Formula  Symmetry  Functional  Shear modulus [GPa]  Young's modulus [GPa]
TlPS3  Immm, orthorhombic  r2SCAN+rVV10  12  31